Calculated properties

Compound	Space group	Functional	Calculated least direct gap [eV]	Calculated band gap with spin-orbit coupling [eV]	Calculated least direct gap with spin-orbit coupling [eV]
SrCdBiF (strontium cadmium bismuth fluoride)	P4/nmm, No. 129	HSE06	1.04	0.40	0.43